Calculated properties

* HfPtS₂Te₂, 2D form, +3% uniaxial strain in its plane, at right angles to a shortest lattice vector, other dimensions held: PBEsol energy relative to the unstrained cell 3.506 meV/atom, uniaxial stress, positive in tension 1.087 N/m
* lithium ditungstate (P1̄, #2): GLLB-SC electron effective mass 3.94 electron masses